DFT results

r2SCAN predicts that diffusion of the pair of substitutional As and a vacancy on Si sites in bulk fluorite NiSi2 (remark: not checked against measurements) has a barrier to migration of 1.48 eV. optB86b-vdW on r2SCAN geometries predicts that diffusion of interstitial Sb in titanium monosilicide in Pnma (axes b < c < a) (remark: not checked against measurements) has an activation energy for migration in the [100] direction of 2.06 eV, a migration energy for three-dimensional diffusion of 2.92 eV, a dissolution energy of Sb at the rate-limiting saddle point (reference: bulk antimony) of 7.68 eV, an energy cost of the true interstitial over the most stable form, where it replaces a host atom on its site of 2.31 eV and a migration barrier for purely interstitial diffusion, without occupying a host lattice site of 0.62 eV. RPBE on r2SCAN geometries predicts that Mn migration by the vacancy mechanism in ZrB2 in P6/mmm (on Zr's site, paired with a vacancy of Zr) (remark: not checked against measurements; activation energies built on it missed their lab check) has an activation energy for migration within the (001) plane of 4.78 eV and a highest saddle-point energy for solute jumps, relative to the most stable solute–vacancy pair of 2.25 eV. RPBE on r2SCAN geometries gives V migration by the vacancy mechanism in ScAl in Pm-3m (on Sc's site, paired with a vacancy of Sc) (remark: not checked against measurements; the whole cell distorts, so it may depend on the cell's size; an upper bound; activation energies built on it missed their lab check) a migration energy for three-dimensional diffusion of 1.33 eV and a highest saddle-point energy for solute jumps, relative to the most stable solute–vacancy pair of 1.32 eV. r2SCAN gives diffusion of interstitial In in hafnium monocarbide in Fm-3m (remark: not checked against measurements) a migration energy for three-dimensional diffusion of 2.91 eV, a dissolution energy of In at the rate-limiting saddle point (reference: bulk indium) of 12.97 eV, an energy cost of the true interstitial over the most stable form, where it replaces a host atom on its site of 1.28 eV and a migration barrier for purely interstitial diffusion, without occupying a host lattice site of 1.62 eV. r2SCAN predicts that vacancy-mediated migration of Re in Ru2Al3 intermetallic in I4/mmm (on Al's site, paired with a vacancy of Al) (remark: not checked against measurements; activation energies built on it missed their lab check) has an activation energy for migration within the (001) plane of 1.34 eV, an E_m (3D), upper bound of 4.17 eV and a highest saddle-point energy for solute jumps, relative to the most stable solute–vacancy pair of 1.34 eV. RPBE on r2SCAN geometries predicts that diffusion of interstitial Ni in zirconium monocarbide in Fm-3m (remark: not checked against measurements) has a migration energy for three-dimensional diffusion of 0.97 eV and a dissolution energy of Ni at the rate-limiting saddle point (reference: bulk nickel) of 5.31 eV. RPBE on r2SCAN geometries gives diffusion of interstitial vanadium in zirconium disilicide in Cmcm (axes c < a < b) (remark: not checked against measurements) an activation energy for migration within the (010) plane of 2.92 eV, an E_m (3D), upper bound of 5.38 eV and a dissolution energy of V at the rate-limiting saddle point (reference: bulk vanadium) of 3.78 eV. RPBE on r2SCAN geometries predicts that vacancy-mediated migration of Sb in titanium monocarbide in Fm-3m (on Ti's site, paired with a vacancy of Ti) (remark: not checked against measurements; a lower path may be missing; activation energies built on it missed their lab check) has a migration energy for three-dimensional diffusion of 4.89 eV and a highest saddle-point energy for solute jumps, relative to the most stable solute–vacancy pair of 4.78 eV. optB86b-vdW on r2SCAN geometries gives vacancy-mediated migration of Co in elemental silver in Fm-3m (on Ag's site, paired with a vacancy of Ag) (remark: not checked against measurements) a migration energy for three-dimensional diffusion of 0.77 eV, a highest saddle-point energy for solute jumps, relative to the most stable solute–vacancy pair of 0.77 eV and an impurity–vacancy binding energy (positive if attractive) of 0.02 eV. PBEsol on r2SCAN geometries gives Pd migration by the interstitial mechanism in MoSi2 in I4/mmm (remark: not checked against measurements) an activation energy for migration within the (001) plane of 3.04 eV and an E_m (3D), upper bound of 3.64 eV. RPBE gives diffusion of the interstitial H in bulk tetragonal WSi2 (remark: the same calculation in r2SCAN missed its lab check) a barrier to migration of 0.31 eV. r2SCAN predicts that Ga migration by the interstitial mechanism in Ti2AlN in P63/mmc (remark: not checked against measurements) has an activation energy for migration within the (001) plane of 0.21 eV, an E_m (3D), upper bound of 8.47 eV and a dissolution energy of Ga at the rate-limiting saddle point (reference: bulk gallium) of 1.77 eV. r2SCAN gives diffusion of the pair of substitutional Co and a vacancy on Ni sites in bulk CsCl-type NiAl (remark: not checked against measurements) a barrier to migration of 3.19 eV. PBEsol predicts that diffusion of the pair of substitutional Cl and a vacancy on Si sites in bulk fluorite CoSi2 (remark: not checked against measurements) has a barrier to migration of 1.72 eV. PBEsol on r2SCAN geometries gives vacancy-mediated migration of Rh in ruthenium monoaluminide in Pm-3m (on Ru's site, paired with a vacancy of Ru) (remark: not checked against measurements; activation energies built on it missed their lab check) a migration energy for three-dimensional diffusion of 2.37 eV and a highest saddle-point energy for solute jumps, relative to the most stable solute–vacancy pair of 2.34 eV. RPBE on r2SCAN geometries predicts that vacancy-mediated migration of Mg in molybdenum monocarbide in P-6m2 (on Mo's site, paired with a vacancy of Mo) (remark: not checked against measurements; activation energies built on it missed their lab check) has an activation energy for migration within the (001) plane of 2.92 eV, an E_m (3D), upper bound of 3.22 eV and a highest saddle-point energy for solute jumps, relative to the most stable solute–vacancy pair of 1.13 eV. RPBE on r2SCAN geometries gives V migration by the interstitial mechanism in Mo2C in Pbcn (axes a < c < b) (remark: not checked against measurements) an activation energy for migration in the [001] direction of 0.93 eV, a migration energy for three-dimensional diffusion of 1.48 eV and a dissolution energy of V at the rate-limiting saddle point (reference: bulk vanadium) of 4.97 eV. RPBE gives Co migration by the vacancy mechanism in θ-TaN in P-6m2 (path: the lowest for long-range travel within one plane, on Ta's site, paired with a vacancy of Ta) (remark: not checked against measurements) an activation barrier for hopping of 2.71 eV. PBEsol on r2SCAN geometries predicts that diffusion of interstitial Be in tungsten mononitride in Pm-3m (remark: not checked against measurements) has a migration energy for three-dimensional diffusion of 6.00 eV and a dissolution energy of Be at the rate-limiting saddle point (reference: bulk beryllium) of 5.00 eV. PBEsol on r2SCAN geometries predicts that vacancy-mediated migration of Hf in Ti2AlC (titanium aluminum carbide) in P63/mmc (on Al's site, paired with a vacancy of Al) (remark: not checked against measurements; an upper bound; activation energies built on it missed their lab check) has an activation energy for migration within the (001) plane of 1.00 eV and a highest saddle-point energy for solute jumps, relative to the most stable solute–vacancy pair of 0.72 eV. RPBE on r2SCAN geometries predicts that vacancy-mediated migration of Fe in IrAl intermetallic in Pm-3m (on Al's site, paired with a vacancy of Al) (remark: not checked against measurements; activation energies built on it missed their lab check) has a migration energy for three-dimensional diffusion of 2.52 eV and a highest saddle-point energy for solute jumps, relative to the most stable solute–vacancy pair of 2.52 eV. PBEsol on r2SCAN geometries gives diffusion of interstitial Ir in tungsten semicarbide in P-31m (remark: not checked against measurements) an activation energy for migration within the (001) plane of 1.26 eV, a migration energy for three-dimensional diffusion of 2.55 eV and a dissolution energy of Ir at the rate-limiting saddle point (reference: bulk iridium) of 6.18 eV. r2SCAN gives diffusion of the pair of substitutional Ru and a vacancy on Al sites along the (112)[1-10] symmetric tilt grain boundary in θ-CuAl2 (remark: not checked against measurements; the defect's lowest form includes an antisite, and might come apart; a path might leave an antisite behind; a lower path may exist) an energy barrier to migration along [1-10] of 2.55 eV, an energy barrier to migration along [11-1] of 2.55 eV, a lowest activation energy for migration along the boundary minus that in the bulk of 1.37 eV and a migration barrier in the easiest direction minus the bulk's, plus the segregation energy of -1.19 eV.